Calculated properties

According to PBEsol ΔSCF on r²SCAN+rVV10 geometries, an N atom (in BCl2H5HfN3; bonded to H, B and Hf; donating an H bond to N) of the adsorbed product of the step Hf-N-H* + BCl3 → Hf-N-BCl2* + HCl (earlier: HfCl4 binds at N-H and loses Cl as HCl, then NH3 replaces the grafted group's Cl with NH2, releasing HCl (three times)) on NH₂/NH-terminated β-Si₃N₄(0001) with 6.0 NH₂ nm⁻² and 6.0 NH nm⁻² (adsorption density 0.67 nm⁻²) (remark: not checked against measurements; the product may have lower forms) has a ΔEB(N 1s) relative to N bound to 3 H in NH₃(g) of -5.34 eV.
According to LDA + Kubo-Greenwood on PBEsol geometries, randomly located nitrogen interstitial defects (N_i) in nickel monosilicide (Pnma) (N_defects/N_sites = 12.0/100, static ions, directional average) (remark: not checked against measurements; a cell changed shape, which a film might not allow) has a residual electrical resistivity of 188 micro-ohm cm and a ratio of residual resistivity ρ0 to defect content of 16 μΩ cm per % of sites.
According to r2SCAN, interstitial H in amorphous In-Ga-Zn oxide (In:Ga:Zn = 2:3:1) (charge -1, as a hydroxyl whose O is bonded to In at 2.07 Å, In at 2.19 Å, with the next O 1.55 Å from H) (remark: a learned potential made the glass; this method's wavenumbers just missed their lab check) has an O-H stretching mode frequency (harmonic) of 2905 cm⁻¹, a length of the O–H bond of 1.005 Å and a Bader charge on H of 0.63 e.
According to rev-vdW-DF2, SiH₃I(s) (molecular solid crystallizing in P21/c, primitive cell containing 4 formula units) (remark: this method missed its lab check on differences between like compounds; melting and decomposition are ignored; this functional's sublimation energies depend on the pseudopotentials) has a vapour pressure at -100 °C expressed as log₁₀(p/Pa) of -0.5, a vapour pressure at -50 °C expressed as log₁₀(p/Pa) of 2.5, a vapour pressure at 0 °C expressed as log₁₀(p/Pa) of 4.4, a vapour pressure at 25 °C expressed as log₁₀(p/Pa) of 5.1 and a T_sub(P_vap = 1 Torr) of 215 K.
At the binary-encounter-Bethe (BEB) theory on Hartree-Fock orbitals with an ωB97M-V threshold level, gaseous GaI3 (name: gallium triiodide) (remark: not checked against measurements) shows a total electron ionization cross section at 70 eV of 17.4 Å², a total electron ionization cross section at 100 eV of 16.0 Å², a total electron ionization cross section at 200 eV of 11.8 Å², a total electron ionization cross section at 500 eV of 6.67 Å² and a total electron ionization cross section at 1000 eV of 4.03 Å².
At the HSE06 level, Re on Zn's site in ZnTe (F-43m) shows a closest rhenium–zinc distance, charge state -2 of 2.50 Å and an off-center displacement of Re (charge state -2) of 0.39 Å.
At the r²SCAN+rVV10 level, the reaction [C6H5N]H* + Ru(EtCp)2 → [C6H5N]Ru(EtCp)* + EtCpH (Ru(EtCp)2 = bis(ethylcyclopentadienyl)ruthenium) at a full inhibitor layer of aniline (bound by aniline → C6H6N* + ½ H2; 2.0 per nm²) on bare Co(0001) (1.47 nm² cell) shows a Bader net atomic charge of the reacting N at the saddle point of -1.24 e, a Bader net atomic charge of the reacting H at the saddle point of 0.24 e, a Bader net atomic charge of the reacting Ru at the saddle point of 0.82 e and a Bader net atomic charge of the reacting C at the saddle point of -0.13 e.
At the rev-vdW-DF2 level, C₂H₄ adsorbate on PtSi(011) with Si termination, indexed with axes b < a < c shows a shortest interfacial C–Si bond, adsorbate C to surface Si of 1.94 Å, an internal C-H bond length of the adsorbate of 1.10 Å and a length of the C–C bond in the adsorbed state of 1.56 Å.
At the r2SCAN level, an In atom (bonded to 5 O; 3.95 Å from the defect) at an O vacancy holding one H (charge +1; as H on metal; the missing O was bonded to 2 In, 1 Ga and 1 Zn; nearest metals In at 2.1 Å, Zn at 2.2 Å, In at 2.2 Å, Ga at 2.4 Å and In at 3.6 Å) in amorphous indium gallium zinc oxide with an atomic ratio of In:Ga:Zn = 10:1:1 (remark: not checked against measurements; a learned potential made the glass; without the cell's charged background, about 0.2 eV higher per unit of positive charge; with the core hole its sign may differ) shows an initial-state ΔBE(In 1s) vs. the In mean in the defect-free film of 0.51 eV and a defect-induced initial-state shift in the In 1s binding energy of the same atom of 0.26 eV.
According to optB88-vdW//r²SCAN+rVV10, the reaction O-H* + Ru(EtCp)2 → O-Ru(EtCp)* + EtCpH (Ru(EtCp)2 = bis(ethylcyclopentadienyl)ruthenium) at a full inhibitor layer of acetylacetone (enol) (bound by Hacac + OH* → C5H7O2* + H2O; 3.3 per nm²) on OH-terminated amorphous HfO₂ (6.7 OH nm⁻²) (1.19 nm² surface unit cell) (remark: not checked against measurements; a surface atom is drawn up, over an unknown barrier; one patch of a glass that a learned potential made) has a ΔE_rxn (separated reactants → adsorbed products) of 2.47 eV and an E(separated products) − E(separated reactants) of 3.54 eV.
At the LAK on r²SCAN geometries level, a Zn atom (neighbours O at 1.94, 1.94 and 1.96 Å; nearest metal Zn at 2.94 Å; 2.03 Å from the defect) at an O vacancy (charge +1; the missing O was bonded to 4 Zn; nearest metals Zn at 1.5 Å, Zn at 2.0 Å, Zn at 2.0 Å, Zn at 2.9 Å and Zn at 3.5 Å) in Ga-Zn-O in the amorphous phase (Ga:Zn at. ratio 1:5) (remark: a learned potential made the glass; this form is never the stable one in HSE06) shows a local s spin magnetization inside the PAW sphere of 0.019 electrons, a p spin population ρp inside the atom's PAW sphere of 0.028 electrons and a d spin density integrated over the atom's PAW sphere of 0.010 electrons.
At the rev-vdW-DF2//r²SCAN+rVV10 level, the removal of one surface atom as AlF3(g) on initially bare AlN(101̄0), after replacing 4.3 N per nm² by 3 F each (surface unit cell of 0.93 nm²) (remark: not checked against measurements; a rebuilt layer, which a real surface needn't reach; an upper bound) shows a removal energy at the easiest site found, with any ligands taken from the surface of 3.38 eV.
At the rev-vdW-DF2//r²SCAN+rVV10 level, (3-dimethylaminopropyl)dimethylindium adsorbed on fluorinated bixbyite In2O3(111), with 10.1 F per nm² (coverage 0.56 per nm², reacted: split into InC2H6 (on F and O) and C5H12N (on O), 1 In-C and 1 In-N bonds opened) (remark: not checked against measurements; electrons probably enter the slab's conduction band, so it's sensitive to the cell and method; one of several forms of this termination; other products may be lower) shows a ΔE_ads, reactive, from the gas phase (exothermic < 0) of -2.47 eV.
According to PBEsol, randomly located carbon interstitial defects (C_i) in tungsten disilicide (I4/mmm) (c = 5.8/100 per lattice site) (remark: the interstitials may not be on their most stable site) has a mass density of 9.64 g/cm³ and a ΔV/V0 vs. the defect-free crystal with equal site count (uncertainty ≥ 0.5 percentage points) of 4.1 %.
At the rev-vdW-DF2//r²SCAN+rVV10 level, the ligand transfer F* + AlCl(CH3)2 → CH3* + AlFCl(CH3), which hands CH3 to a top Al atom (originally bonded to 2 O and 2 F) on a-Al₂O₃ surface, F surface density 7.2 nm⁻² (surface unit cell of 1.11 nm²) (remark: not checked against measurements; one patch of a glass that a learned potential made; the surface is metastable, as it has a lower form) shows an E_ads before reaction (negative = bound) of -1.71 eV, an energy of reaction between the separated reactants and the separated products of -0.15 eV, a reaction energy from the separated reactants to the adsorbed products, before desorption of -1.25 eV and an E_des of the gaseous product of 1.10 eV.
According to binary-encounter-Bethe (BEB) theory on Hartree-Fock orbitals with an ωB97M-V threshold, gaseous ZrS2 (name: zirconium disulfide) (remark: not checked against measurements; Hartree-Fock's electronic state may differ from DFT's) has a total electron ionization cross section at 70 eV of 13.7 Å², a total electron ionization cross section at 100 eV of 12.6 Å², a total electron ionization cross section at 200 eV of 9.27 Å², a total electron ionization cross section at 500 eV of 5.15 Å² and a total electron ionization cross section at 1000 eV of 3.05 Å².